DFT results

AM05 gives Zn substituting for Al (next to 4 Rh and 4 Ru) in Ru3RhAl4 (P4/mmm) (1 in 16) (remark: doubtful: it includes the strain energy of another functional's geometry) a substitutional energy of 1.45 eV.
N12 predicts that Au at the Cu position (Au_Cu) in stannite Cu₂CdSnS₄ (1 in 8) (remark: doubtful: it includes the strain energy of another functional's geometry) has a substitutional energy of 0.92 eV.
SG4 gives As at the Se position (As_Se) (site 2 of 4) in NbW₃Se₈ (Pmm2, No. 25) (1 in 16) (remark: doubtful: it includes the strain energy of another functional's geometry) a substitutional energy of 1.56 eV.
HSE gives Ga at the Al position (Ga_Al) in Ba₂CaPt₇Al₂ (C2/m, No. 12) (1 in 6) a substitutional energy of 0.62 eV.
r2SCAN+SOC predicts that La at the Ba position (La_Ba) in BaAg₂Sn₂ (I4/mmm, No. 139) (1 in 5) (remark: doubtful: it includes the strain energy of another functional's geometry) has a substitutional energy of -0.06 eV.
r2SCAN+rVV10 predicts that Sb at the vanadium position (Sb_V) in VPt₂S₆ (P3̄m1, No. 164) (1 in 4) has a substitutional energy of 1.96 eV.
r²SCAN gives In at the Cd position (In_Cd) in CsMg₂Cd₂As₃ (Pmmm, No. 47) (1 in 8) (remark: doubtful) a substitutional energy of 0.69 eV.
r²SCAN gives Fe at the Ni position (Fe_Ni) in Sc₃Ru₂Ni (P4/mmm, No. 123) (1 in 4) a substitutional energy of 1.21 eV.